crystal & symmetry & system & functional & result & observed \\
\hline
dicalcium magnesium disilicate & C2/c & - & DFT (r2SCAN) & net spin moment 0.00 μ_B/atom & - \\
cesium titanium oxide CsTiO₂ & P1 & - & hybrid DFT (HSE06) & net spin moment 0.00 μ_B/atom & - \\
CaCu4P2 & P42/mnm & - & HSEsol & density 6.02 g/cm³; formation energy with respect to competing phases -35 meV per atom & - \\
Th2ICl7 & C2 & - & r2SCAN+rVV10 & atomic volume 30.9 Å³ per atom & - \\
BiSeI & P3m1 & - & PBEsol, on the structure from HSE06+D3 & optical dielectric constant ε∞ (PBEsol) 11.83 & - \\
CaLu3N3 & Pm-3m & no spin & DFT (r2SCAN) & density 9.18 g/cm³; crystal binding energy relative to isolated atoms 5.59 eV/atom; total density of states (TDOS) at EF 0.033 per eV per atom & - \\
strontium gallium nitride Sr₆GaN₅ & P6₃/mcm & - & hybrid DFT (HSE06) & calculated bandgap 1.18 eV & - \\
NaH₂BS₃O₁₂ & P1 & - & hybrid DFT (HSE06) & calculated bandgap 8.24 eV & - \\
VMo3 & P4/mmm & - & DFT (r2SCAN) & atomic volume 15.0 Å³ per atom & - \\
cesium zinc iron oxide Cs₂ZnFeO₄ & I4̄ & - & r2SCAN+rVV10 & largest atomic magnetic moment 2.89 Bohr magnetons; net magnetization 0.00 T; energy gain of the FM state over the most stable alternative spin configuration -8.6 meV per magnetic atom & - \\
potassium nickel chromium fluoride KNiCrF₆ & Imma & - & DFT (r2SCAN) & largest atomic magnetic moment 2.37 Bohr magnetons; net magnetization 0.09 T; energy gain of the FM state over the most stable alternative spin configuration -12 meV per magnetic atom & - \\
niobium molybdenum selenide Nb₈MoSe & C2/m & - & r2SCAN+rVV10 & atomic volume 17.6 Å³ per atom & - \\
LiAl(CN₂)₂ & C2/c & - & DFT (r2SCAN) & enthalpy of formation -0.64 eV/atom & - \\
hafnium carbodiimide & I4/mmm & - & hybrid DFT (HSE06) & enthalpy of formation -0.29 eV/atom & - \\
BaZn₂(PO₄)₂ & C2 & without spin polarization & DFT (r2SCAN) & density 4.10 g/cm³; crystal binding energy relative to isolated atoms 5.14 eV/atom & - \\
potassium gallium tin selenide KGaSnSe₄ & P2 & - & DFT (r2SCAN) & calculated direct gap Eg^dir 1.26 eV & KGaSnSe4 (γ, cubic, Pa-3): band gap 2.1 eV \\